Calculated properties

When a freestanding sheet of W2MoS6 (ε_biax = -0.5% in plane) is calculated with DFT-PBEsol (remark: doubtful), the CBM effective mass is 0.46 mₑ.